A freestanding sheet of monoclinic molybdenum vanadium selenide (MoVSe4) (Pm) (2L) was studied in DFT (r2SCAN), where its electron work function equals 5.60 eV.
Within hybrid DFT (HSE06), the (110) surface plane of cubic intermetallic WCr3 (Fm-3m) (d_slab = 10.3 Å) is found to have an electron work function of 4.90 eV.
Within DFT (LDA), a (001)-cut slab of Ge3Te4 (film thickness ~12 Å) is found to have an electron work function of 5.01 eV.
The (100) surface of MnFe3 (I4/mmm) (3.4 Å film) was studied in DFT (PBEsol), where its electron work function equals 4.65 eV.
Within hybrid DFT (HSE06), the (110) surface plane of tetragonal intermetallic Ba2SrGa (P4/mmm) (d_slab = 5.8 Å) is found to have an electron work function of 2.52 eV.
Within DFT (PBEsol), the (11-20) surface plane of hexagonal intermetallic CaYPt4Sn2 (P-6m2) (d_slab = 11.3 Å) is found to have an electron work function of 4.04 eV.
The (101) surface of U3Si (I4/mcm) (4.8 Å film) was studied in HSE03, where its electron work function equals 3.59 eV.
Within DFT (r2SCAN), the (010) surface plane of orthorhombic intermetallic Sc6IrAg5 (Cmmm) (d_slab = 14.3 Å) is found to have an electron work function of 3.70 eV.
A (11-20)-cut slab of cesium potassium gold arsenide (Cs3K2AuAs2) (approximately 9 Å thick, indexed in the ordered unit cell, with In on the outermost Au sites) was studied in DFT (LDA), where its electron work function equals 2.65 eV.
Within GAM, the (001) surface plane of orthorhombic intermetallic Ca3RhCu (Pmmn) (d_slab = 12.9 Å) is found to have an electron work function of 3.13 eV.
The (010) surface plane of monoclinic intermetallic Ti4MoBi (C2/m) (d_slab = 3.4 Å) was studied in hybrid DFT (HSE06), where its electron work function equals 3.66 eV.
Within r2SCAN+D4, the (10-10) surface of LaAg2Zn (R-3m) (7.9 Å film) (remark: doubtful: the cells may differ in a second way, such as a distortion that only some of them made, so their differences needn't come from the stated change) is found to have an electron work function of 3.28 eV.
Within r2SCAN+D3(BJ)-ATM+SOC, the (100) surface plane of orthorhombic intermetallic AuIn3 (Pmmn) (d_slab = 10.4 Å) is found to have an electron work function of 4.04 eV.
Within DFT (r2SCAN), the (11-20) surface of K2AlF6 (P-3m1) (11.2 Å film) is found to have an electron work function of 8.63 eV.
Within DFT (PBEsol), a (101)-cut slab of intermetallic Pt4Au (roughly 10 Å in thickness, a {531} face of the cubic parent, outermost platinum substituted with nickel) is found to have an electron work function of 5.04 eV.
The (010) surface plane of monoclinic intermetallic NiCu2Sn4 (C2/m) (d_slab = 8.2 Å) was studied in DFT (r2SCAN), where its electron work function equals 4.56 eV.
Within DFT (LDA), the (100) surface plane of orthorhombic intermetallic Mg2InBi (Pmmn) (d_slab = 10.6 Å) (remark: doubtful: the cells may differ in a second way, such as a distortion that only some of them made, so their differences needn't come from the stated change) is found to have an electron work function of 3.99 eV.
A (100) film of Ca4Sb2N (about 10 Å thick (on the ordered crystal's own axes), with Sr for the outermost Ca) was studied in hybrid DFT (HSE06) (remark: doubtful: this k-mesh is coarse for a metal), where its electron work function equals 4.05 eV.
The (100) surface plane of tetragonal strontium indium nitride (SrInN) (P4/nmm) (d_slab = 7.7 Å) was studied in DFT (PBEsol), where its electron work function equals 3.03 eV.
A (110)-cut slab of intermetallic MoRu2Al (about 8 Å thick, with copper in place of the outermost ruthenium) was studied in DFT (r2SCAN), where its electron work function equals 4.45 eV.
The (110) surface plane of tetragonal Zr2Ni2GeSb (I-42d) (d_slab = 8.4 Å) was studied in r2SCAN+rVV10, where its electron work function equals 4.24 eV.
A (010)-cut slab of K2N2Cl (thickness: approx. 8 Å, indexing: ordered cell) was studied in DFT (r2SCAN), where its electron work function equals 1.54 eV.
Within DFT (LDA), the (001) surface plane of monoclinic intermetallic SrCu2In5 (C2/m) (d_slab = 4.0 Å) is found to have an electron work function of 4.14 eV.
Within DFT (r2SCAN), the (100) surface plane of tetragonal NbSiSb (P4/nmm) (d_slab = 5.4 Å) is found to have an electron work function of 4.40 eV.
Within TASK, the (11-20) surface plane of trigonal rubidium sodium manganese hydride (Rb2NaMnH6) (P-3m1) (d_slab = 11.9 Å) (remark: doubtful) is found to have an electron work function of 1.12 eV.
Within hybrid DFT (HSE06), the (11-20) surface plane of trigonal titanium vanadium aluminum nitride (Ti3VAl2N2) (P3m1) (d_slab = 4.4 Å) is found to have an electron work function of 3.69 eV.
Within r2SCAN+SOC, the (001) surface plane of orthorhombic titanium ruthenium antimonide (Ti5Ru6Sb) (Immm) (d_slab = 13.0 Å) is found to have an electron work function of 4.68 eV.
Within rVV10, a freestanding sheet of monoclinic MoReS3Se (P2/m) (thickness 1 layer) (remark: doubtful) is found to have an electron work function of 4.85 eV.
The (110) surface of Ba3Zn4Ge2 (C2/m) (16.5 Å film) was studied in DFT (PBEsol), where its electron work function equals 3.20 eV.
The (100) surface of HfRhNiZn (I-4m2) (8.1 Å film) was studied in DFT (r2SCAN), where its electron work function equals 4.29 eV.
The (010) surface plane of monoclinic intermetallic IrIn (C2/m) (d_slab = 4.4 Å) was studied in DFT (r2SCAN), where its electron work function equals 4.64 eV.
Within HSE12s, a (100) film of AgIn (about 13 Å thick (on the ordered crystal's own axes), with Sn for the outermost In) is found to have an electron work function of 4.07 eV.